Task: estimate the GGA-PBE result for ordered Sn₀.₃₇₅Si₀.₁₂₅Ge₀.₅ [#38] (uniaxially strained by +0.8% along [001]).
Answer: longest Sn bond length in the first coordination shell 2.795 Å and mean strain normal to the load axis -0.238 %

Task: estimate the GGA-PBEsol result for PbZnSSe [#156].
Answer: mass density 5.822 g/cc, mean nearest-neighbour distance 2.540 Å, unit-cell edge length a 4.036 Å, length of lattice vector c 15.51 Å and mean Pb-site bond distance (CN = 4) 2.839 Å

Q: What does GGA-PBE give for perovskite Ti₃AlN (uniaxially strained by +3% along [110])?
A: The volume is 14 Å3/atom.

Q: What does PBE+D3(BJ) give for ordered W₀.₂₅Mo₀.₇₅S₂ [#44] (biaxial ε_∥ = -1%, (010) plane) (remark: doubtful)?
A: The electron effective mass m* is 0.54 m_e.